Calculated properties

1. tetragonal Sr4PbSe5 [#139], same cell size and shape as Sr4PbS5: PBEsol hole effective mass (harmonic mean over directions) 0.156 m₀
2. pyrochlore Ca2Ta2O7, -0.5% uniaxial strain parallel to [110]: r²SCAN hole effective mass (harmonic mean over directions) 1.696 m₀, energy relative to the unstrained structure 0.338 meV per atom, applied uniaxial stress (σ > 0 for tension) -1.382 GPa
3. rhombohedral Sr2NCl [#166]: PBEsol (remark: doubtful) hole effective mass (harmonic mean over directions) 2.299 m₀
4. tetragonal Rb2GeClBr5 [#107], +1.6% equibiaxial strain in (001): r²SCAN (remark: doubtful) hole effective mass (harmonic mean over directions) 1.217 m₀
5. CaMgAl2O5 [Cm]: PBEsol (remark: doubtful) hole effective mass (harmonic mean over directions) 1.362 m₀
6. cubic HfO2 [#205]: M06-SX (remark: doubtful) hole effective mass (harmonic mean over directions) 1.120 m₀
7. C31H19N3 [Cc], at 3 GPa: LDA hole effective mass (harmonic mean over directions) 2.383 m₀
8. Sr4Zr3SnO12 [P4/mmm], at 2 GPa: mBJ hole effective mass (harmonic mean over directions) 1.596 m₀
9. rhombohedral CdZn5S6 [#146], +4.5% uniaxial strain parallel to [11-20]: mBJ hole effective mass (harmonic mean over directions) 0.687 m₀
10. LiCN [Pnma]: r²SCAN (remark: doubtful: it relaxed to a cell whose proportions differ from the given one's by over 8%) hole effective mass (harmonic mean over directions) 6.592 m₀
11. trigonal TiPt2S6 [#162]: LDA hole effective mass (harmonic mean over directions) 0.533 m₀
12. cubic SiC2N4 [#224], +2% equibiaxial strain in (001): r²SCAN (remark: doubtful) hole effective mass (harmonic mean over directions) 0.877 m₀